DFT results

Within transition-state theory on r²SCAN+rVV10, the reaction [C3H4F3S]* + Ru(EtCp)2 → EtCp* + [C3H4F3S]Ru(EtCp) (Ru(EtCp)2 = bis(ethylcyclopentadienyl)ruthenium) at a full inhibitor layer of CF3C2H4SH (bound by CF3C2H4SH → C3H4SF3* + ½ H2; 5.6 per nm²) on bare (100) face of TiN (1.78 nm² cell, gas at 10 Pa) (remark: not checked against measurements; from a constrained structure, not a true saddle; the final products' energy is unknown; with estimated vibrations) is found to have a base-10 logarithm of the per-site net rate in s⁻¹ at 150 °C, assuming no competing reactions of -138.9, a base-10 logarithm of the per-site net rate in s⁻¹ at 250 °C, assuming no competing reactions of -112.5 and a base-10 logarithm of the per-site net rate in s⁻¹ at 350 °C, assuming no competing reactions of -94.6.
Within transition-state theory on optB88-vdW//r²SCAN+rVV10, the reaction Si(OH)(OtBu)3 → Si(OH)(OtBu)2* + OtBu* (Si(OH)(OtBu)3 = tris(tert-butoxy)(hydroxy)silane) at a full inhibitor layer of aniline (bound by aniline → C6H6N* + ½ H2; 2.7 per nm²) on W(110) (clean surface) (1.48 nm² cell, gas at 10 Pa) (remark: not checked against measurements; from a constrained structure, not a true saddle; the final products' energy is unknown; with estimated vibrations) is found to have a base-10 logarithm of the per-site net rate in s⁻¹ at 150 °C, assuming no competing reactions of -59.7, a base-10 logarithm of the per-site net rate in s⁻¹ at 250 °C, assuming no competing reactions of -49.1 and a base-10 logarithm of the per-site net rate in s⁻¹ at 350 °C, assuming no competing reactions of -41.9.
The reaction Hf(OiPr)4 → Hf(OiPr)3* + OiPr* (Hf(OiPr)4 = tetraisopropoxohafnium) on bare Co(0001) (1.47 nm² cell, gas at 10 Pa) was studied in transition-state theory on rev-vdW-DF2//r²SCAN+rVV10 (remark: this method missed its lab check on sticking probabilities; the product can fall back, so it assumes a further step that takes 1 s), where its base-10 logarithm of the per-site net rate in s⁻¹ at 150 °C, assuming no competing reactions equals 3.8, its base-10 logarithm of the per-site net rate in s⁻¹ at 250 °C, assuming no competing reactions equals 3.5, its base-10 logarithm of the per-site net rate in s⁻¹ at 350 °C, assuming no competing reactions equals 1.1 and its base-10 logarithm of the per-site net rate in s⁻¹ at 450 °C, assuming no competing reactions equals -1.3.
The reaction Si-H* + RuO4 → Si-(RuO4·H)* on (2×1)-reconstructed Si(100) with each dimer capped by one NH2 and one H (NH2 groups all on the same side of the row) (1.18 nm² cell, gas at 10 Pa) was studied in transition-state theory on r²SCAN+rVV10 (remark: this method missed its lab check on sticking probabilities; a lower path may exist; a lower, reacted state exists; an electron probably moves on adsorption), where its base-10 logarithm of the per-site net rate in s⁻¹ at 150 °C, assuming no competing reactions equals 4.3, its base-10 logarithm of the per-site net rate in s⁻¹ at 250 °C, assuming no competing reactions equals 4.3, its base-10 logarithm of the per-site net rate in s⁻¹ at 350 °C, assuming no competing reactions equals 4.2 and its base-10 logarithm of the per-site net rate in s⁻¹ at 450 °C, assuming no competing reactions equals 4.1.
Within transition-state theory on rev-vdW-DF2//r²SCAN+rVV10, the reaction O-H* + MoCl5 → O-MoCl4* + HCl at a full inhibitor layer of trimethoxy(phenyl)silane (bound by SiPh(OMe)3 + H* → SiC8H11O2* + CH4O; 1.8 per nm²), less one molecule per cell, on a-Al2O3 (7.2 OH/nm²) (1.11 nm² cell, gas at 10 Pa) (remark: not checked against measurements; one patch of a glass that a learned potential made; the slab has a lower form; with estimated vibrations) is found to have a base-10 logarithm of the per-site net rate in s⁻¹ at 250 °C, assuming no competing reactions of 4.1, a base-10 logarithm of the per-site net rate in s⁻¹ at 400 °C, assuming no competing reactions of 4.0 and a base-10 logarithm of the per-site net rate in s⁻¹ at 550 °C, assuming no competing reactions of 3.6.
Within transition-state theory on r²SCAN+rVV10, the reaction Al(iBu)3 → Al(iBu)2* + iBu* (Al(iBu)3 = triisobutylaluminium) at a full inhibitor layer of (dimethylamino)trimethylsilane (bound by SiMe3(NMe2) → SiC5H14N* + ½ H2; 1.9 per nm²), less one molecule per cell, on Ru(0001) (clean surface) (1.57 nm² cell, gas at 10 Pa) (remark: not checked against measurements; from a constrained structure, not a true saddle; with estimated vibrations) is found to have a base-10 logarithm of the per-site net rate in s⁻¹ at 150 °C, assuming no competing reactions of 4.3, a base-10 logarithm of the per-site net rate in s⁻¹ at 250 °C, assuming no competing reactions of 4.2 and a base-10 logarithm of the per-site net rate in s⁻¹ at 350 °C, assuming no competing reactions of 4.1.
The reaction O-H* + Ru(tmm)(CO)3 → O-Ru(CO)3(tmm·H)* (Ru(tmm)(CO)3 = tricarbonyl(trimethylenemethane)ruthenium) at a full inhibitor layer of 3-hexyne (bound by hexyne + H* → C6H11*; 2.8 per nm²) on native cobalt oxide, modelled as wurtzite CoO(0001) with 5.7 bridging OH/nm² (1.40 nm² cell, gas at 10 Pa) was studied in transition-state theory on r²SCAN+rVV10 (remark: not checked against measurements; from a constrained structure, not a true saddle; the final products' energy is unknown; with estimated vibrations), where its base-10 logarithm of the per-site net rate in s⁻¹ at 150 °C, assuming no competing reactions equals -37.0, its base-10 logarithm of the per-site net rate in s⁻¹ at 250 °C, assuming no competing reactions equals -30.1 and its base-10 logarithm of the per-site net rate in s⁻¹ at 350 °C, assuming no competing reactions equals -25.4.
The reaction C6H15Si* + H2O → C6H16OSi + H* at a full inhibitor layer of butyl(dimethylamino)dimethylsilane (bound by SiMe2(nBu)(NMe2) + H* → SiC6H15* + C2H7N; 2.1 per nm²) on a-SiO2 (4.1 OH/nm²) (1.45 nm² cell, gas at 10 Pa) was studied in transition-state theory on r²SCAN+rVV10 (remark: this method missed its lab check on layers' densities and losses; a higher saddle may lie on the way; one patch of a glass that a learned potential made; the slab has a lower form), where its base-10 logarithm of the per-site net rate in s⁻¹ at 150 °C, assuming no competing reactions equals -11.7, its base-10 logarithm of the per-site net rate in s⁻¹ at 250 °C, assuming no competing reactions equals -9.4, its base-10 logarithm of the per-site net rate in s⁻¹ at 350 °C, assuming no competing reactions equals -7.9 and its base-10 logarithm of the per-site net rate in s⁻¹ at 450 °C, assuming no competing reactions equals -6.8.